DFT results

* amorphous MgSiO3, reaction Si-O + HF → Si-F + H-O of one molecule with one Si-O bond, at one 1.65 Å bond picked for a low transition state, with the attacked Si bonded to 4 O, and the leaving O to 1 Si and 2 Mg at angles of 93° and 113° to the bond: r2SCAN+rVV10 (remark: this method missed its lab check on reaction energies; a learned potential made the glass; other bonds change too; the search is unsure in glasses with a metal; the molecule splits at another bond first) net reaction energy E_rxn (reference: molecule in vacuum and empty glass matrix, negative values favorable) -0.85 eV
* a-InGaZnO₄ obtained at a quenching rate of 3 K ps⁻¹, Zn atom (bonded to 4 O at 1.93 to 2.13 Å) (the higher in coupling of 2 such), defect-free, quenched sample 2: r2SCAN with semicore states (remark: such values missed their lab check; a learned potential made the glass) C_Q (e²qQ/h) of ⁶⁷Zn 25.3 MHz
* extra H atom at an interstitial site near the amorphous Al₂O₃/amorphous InGa₃Zn₂O₈ interface, 1.4 Å into the amorphous InGa3Zn2O8 from interface 2, bonded to 1 O at charge +1, bonded to 2 Ga at charge -1: r²SCAN (remark: one site in one model; a metastable level in HSE06; the glass itself may hold the carrier; the same calculation in HSE06 missed its lab check) ε(0/-1) − E_VBM, a-InGa₃Zn₂O₈ 1.09 eV
* 4H-silicon carbide, substitutional Ga on the C site, 4H polytype, hexagonal (h) C site, charge +2, 3 unpaired electrons, no free-carrier scattering, 1e20 defects/cm³, averaged over directions: HSE06 (partly with r2SCAN force constants) + T-matrix and Boltzmann transport (remark: the same calculation in r2SCAN missed its lab check on dopants that give free carriers; the defect's scattering is probably a little low; leaves out scattering by the defect's spin or reorientation; from a small supercell, whose images affect the defect strongly) κ_lat at room temperature with the defect modeled as a pure force-constant perturbation 239 W/m·K
* amorphous SiO2 with 4.1 OH per nm², reaction O-H* + Hf(NMe2)4 → O-Hf(NMe2)3* + HNMe2 (Hf(NMe2)4 = tetrakis(dimethylamido)hafnium) at a full inhibitor layer of pivalic acid (bound by tBuCOOH + OH* → C5H9O2* + H2O; 2.8 per nm²), 1.45 nm² cell: optB88-vdW//r2SCAN+rVV10 (remark: not checked against measurements; one patch of a glass that a learned potential made; the slab has a lower form) E(adsorbed products) − E(separated reactants) -0.89 eV, reaction energy from the separated reactants to the separated products -1.49 eV
* Cu substituting for Al at the coincidence interface of Al-terminated θ-CuAl2(001) with Ti(0001), substituting for Al 1.1 Å from the interface plane, one antisite atom per 1.08 nm², matched at 3:15 surface cells, rotated by 15°, Ti strained by 0.1% and -3.6%: r²SCAN (remark: not checked against measurements; an idealized interface, with no sites tried inside the Ti; the partner has distorted; may not be fully relaxed; the host has moments that may be an artifact; the interface was relaxed in a higher electronic state) bulk-to-segregation-site energy difference for the solute, substitutional in bulk CuAl₂ as reference (negative = exothermic segregation) -0.43 eV
* loss of hydrogen from SiHN(C(CH₃)(NCH₃))(CH₃)* to yield SiN(C(CH₃)(NCH₃))(CH₃)* and H* on the Si-terminated (011) facet of IrSi (Miller indices for a unit cell with b < a < c): harmonic transition-state theory on optB88-vdW//rev-vdW-DF2 (remark: the same calculation in rev-vdW-DF2 missed its lab check on barriers) log10 of the forward rate constant in s⁻¹ at 200 °C 6.1, log10 of the forward rate constant in s⁻¹ at 300 °C 7.3, log10 of the forward rate constant in s⁻¹ at 400 °C 8.2, log10 of the reverse rate coefficient in s⁻¹ per surface site at 300 °C, for unit coverages of the reacting species 7.0
* Ru(dmbd)(CO)3 adsorbed on Ru(10-15), dmbd: 2,3-dimethylbutadiene: optB88-vdW//rev-vdW-DF2 (remark: the same calculation in rev-vdW-DF2 missed its lab check on binding energies) harmonic-oscillator adsorption free energy at 10 Pa, 200 °C -2.22 eV, harmonic-oscillator adsorption free energy at 10 Pa, 300 °C -1.88 eV, harmonic-oscillator adsorption free energy at 10 Pa, 400 °C -1.53 eV
* gas-phase reaction SiH3(NEt2) + H2O → SiH3(OH) + HNEt2: r2SCAN-D4//PBE0-D3(BJ) (remark: not checked against measurements; the barrier from the reactants' complex may be much higher) enthalpy of activation at 298 K (one step, relative to separated reactants) 49.9 kJ/mol
* the first transition state in the aqueous cleavage of the In-Sb bond of InCl2(H2O)-SbH2 (a cluster model of InSb) by HBr, 3 further explicit waters, etchant at 1 mol/L, its parts already together, a path on which the metal first binds the new group; at this point: In-Br forms: B3LYP-D4/C-PCM In(central)–Sb(leaving) bond length 2.785 Å, magnitude of the unstable-mode frequency 39 cm-1, internuclear distance of the nascent In–Br bond 3.247 Å, ∠(incoming group···central atom–leaving group) 84 deg
* clean Si(001)-(2×1) surface, reaction Ge2H6(g) → GeH3* + GeH3* (dissociative adsorption; the two halves go to facing atoms of two dimer rows) at whichever two nearby dimer atoms give the lowest path (bare Si and bare Si), 2.36 nm² cell: transition-state theory on rev-vdW-DF2//r2SCAN+rVV10 (remark: r2SCAN+rVV10 missed its lab check on barriers; a state with two lone dangling bonds may have a lower, spin-polarized form) log10 of the gas-surface reaction rate in s⁻¹ per free site at a reactant gas pressure of 1 Torr and 400 °C 1.7, log10 of the gas-surface reaction rate in s⁻¹ per free site at a reactant gas pressure of 1 Torr and 600 °C 1.7, log10 of the gas-surface reaction rate in s⁻¹ per free site at a reactant gas pressure of 1 Torr and 800 °C 1.8, log10 of the gas-surface reaction rate in s⁻¹ per free site at a reactant gas pressure of 1 Torr and 1000 °C 1.9, log10[k(400 °C)/s⁻¹], starting from the adsorbed state 8.1, log10[k(600 °C)/s⁻¹], starting from the adsorbed state 9.2
* aqueous-phase peroxyacetic acid oxidation of the Ge-H bond in a GeH(SiH₃)₂-H cluster representing SiGe, 3 further explicit waters, etchant at 1 mol/L, one-step oxidation: ωB97M-V/SMD//B3LYP-D4 (remark: this method missed its lab check) electronic energy of the pre-reaction complex with respect to the separated reactants -30.7 kJ/mol, ΔE_el(separated reactants → product complex) -392.7 kJ/mol